InGaZnO<sub>4</sub> (amorphous), In atom (bonded to 5 O; 3.86 Å from the defect) at an O vacancy (charge 0; the missing O was bonded to 1 In, 1 Ga and 1 Zn; nearest metals In at 1.6 Å, Ga at 1.7 Å, Zn at 2.2 Å, Zn at 3.0 Å and Ga at 3.6 Å) / HSE06 on r2SCAN geometries (remark: such values missed their lab check, which had only other elements; a learned potential made the glass) / quadrupole coupling C_Q of ¹¹⁵In 192 MHz
amorphous indium gallium zinc oxide with an atomic ratio of In:Ga:Zn = 2:1:1, In atom (bonded to 6 O; 3.95 Å from the defect) at an O vacancy holding one H (charge -1; as H on metal; the missing O was bonded to 2 In and 1 Ga; nearest metals Ga at 1.5 Å, In at 1.7 Å, In at 2.3 Å, Ga at 3.8 Å and In at 3.9 Å) / r²SCAN (remark: such values missed their lab check, which had only other elements; a learned potential made the glass; metals trap two of the electrons, and in HSE06 such forms are almost never as stable as charge +1) / quadrupole coupling C_Q of ¹¹⁵In 108 MHz / field-gradient asymmetry η 0.31
In<sub>2</sub>O<sub>3</sub> (amorphous), In atom (bonded to 5 O and 1 H; to 6 O without the defect; 1.97 Å from the defect) at an O vacancy holding two H (charge 0; as two H on metals; the missing O was bonded to 4 In; nearest metals In at 2.0 Å, In at 2.2 Å, In at 2.3 Å, In at 2.6 Å and In at 3.7 Å) / r²SCAN (remark: such values missed their lab check, which had only other elements; a learned potential made the glass; the sign means little, as η is near 1) / quadrupole coupling C_Q of ¹¹⁵In -244 MHz / field-gradient asymmetry η 0.91